Simulation summary

Li3PS4 (I-42m), neutral S vacancy, 32-atom cell, from the pure elements / SevenNet-l3i5 (machine-learned potential) / E_form: 1.57 eV
ordered Hf0.25Zr0.75O2 (No. 115), neutral vacancy on the O sublattice (VO) (site 3 of 4), relative to the pure elements, supercell of 48 atoms / SevenNet-0 (machine-learned potential) / E_form: 5.48 eV
Al3P2As (P3m1), neutral As vacancy, 24-atom cell, from the pure elements / r2SCAN meta-GGA / E_form: 4.39 eV
Si5C3 (No. 215), neutral C-on-Si antisite (CSi) (next to 4 Si), Si-rich environment, 32 atoms per supercell / DFT (PBEsol) / E_form: -3.19 eV
NbYB4 (No. 47), neutral Y-on-Nb antisite (YNb), relative to the pure elements, supercell of 24 atoms / DFT (PBEsol) / E_form: 0.89 eV
Sb4SSeTe4 (No. 1), neutral Se self-interstitial (Se_{i}), relative to the pure elements, supercell of 30 atoms / PET-OMAD-S+D3(BJ) (machine-learned potential) / E_form: 1.25 eV
Al5N2PAs2 (R3m), neutral Al vacancy (site 4 of 5), 30-atom cell, from the pure elements / DFT (PBE) (remark: doubtful) / E_form: 2.18 eV
Ta2YLuO8 (No. 3), neutral vacancy on the Ta sublattice (VTa) (site 2 of 2), relative to the pure elements, supercell of 24 atoms / SevenNet-l3i5 (machine-learned potential) / E_form: 15.07 eV
In2PN (No. 115), neutral vacancy on the P sublattice (VP), relative to the pure elements, supercell of 32 atoms / r2SCAN meta-GGA (remark: doubtful: it includes the strain energy of another functional's geometry) / E_form: 1.36 eV
HAlSe2 (No. 62), neutral vacancy on the H sublattice (VH), relative to the pure elements, supercell of 32 atoms / SevenNet-0+D3(BJ) (machine-learned potential) / E_form: 0.42 eV
Si4Ge3C (No. 215), neutral C self-interstitial (C_{i}), relative to the pure elements, supercell of 32 atoms / DFT (PBE) / E_form: 2.01 eV
SnPtTe4 (P2/m), neutral Sn-on-Pt antisite, 24-atom cell, from the pure elements / MACE-MPA-0 (machine-learned potential) (remark: doubtful: it includes the strain energy of another functional's geometry) / E_form: 1.37 eV
NiFeB2 (No. 38), neutral vacancy on the B sublattice (VB) (site 2 of 2), relative to the pure elements, supercell of 24 atoms / DFT (PBEsol) / E_form: 0.97 eV
AlGa5Sb6 (No. 3), neutral vacancy on the Ga sublattice (VGa) (site 2 of 3), relative to the pure elements, supercell of 24 atoms / PET-OMAD-S (machine-learned potential) / E_form: 2.13 eV
rock-salt BiY (No. 225), neutral Y self-interstitial (Y_{i}), Y-rich environment, 32 atoms per supercell / DFT (PBE) (remark: doubtful) / E_form: 3.25 eV
MoZrS3Te (No. 156), neutral Te-on-Mo antisite (TeMo), relative to the pure elements, supercell of 24 atoms / PET-OMAD-S (machine-learned potential) (remark: doubtful: it includes the strain energy of another functional's geometry) / E_form: 4.65 eV
MoWTa2P4 (No. 38), neutral vacancy on the P sublattice (VP) (next to 1 Mo, 4 Ta and 1 W), relative to the pure elements, supercell of 24 atoms / PET-MAD-S 1.6 (machine-learned potential) / E_form: 3.25 eV
InLi (No. 221), neutral vacancy on the Li sublattice (VLi), Li-rich environment, 32 atoms per supercell / SCAN (remark: doubtful: it includes the strain energy of another functional's geometry) / E_form: 0.98 eV
In2AlGaS6 (R3), neutral Ga-on-In antisite (site 2 of 2), 30-atom cell, from the pure elements / PBEsol+D3(BJ) (remark: doubtful: it includes the strain energy of another functional's geometry) / E_form: 0.21 eV
SnAu5 (No. 155), neutral Sn-on-Au antisite (SnAu) (next to 9 Au and 3 Sn), Au-rich environment, 24 atoms per supercell / PET-MAD-S 1.6 (machine-learned potential) / E_form: 0.31 eV
SnPt2Se6 (P-3m1), neutral Sn vacancy, 36-atom cell, from the pure elements / MACE-MPA-0 (machine-learned potential) (remark: doubtful: it includes the strain energy of another functional's geometry) / E_form: 3.44 eV
hexagonal InN, neutral vacancy on the In sublattice (VIn), In-rich environment, 36 atoms per supercell / DFT (PBEsol) / E_form: 6.56 eV
GeSSe, neutral vacancy on the Se sublattice (VSe) in a sheet, -1% in-plane biaxial strain, 36-atom supercell, referenced to the pure elements / DFT-LDA / E_form: 0.06 eV
cuprite-type Ag2O (Pn-3m), neutral O vacancy, 48-atom cell, O-rich / vdW-DF-cx (remark: doubtful: it includes the strain energy of another functional's geometry) / E_form: -0.11 eV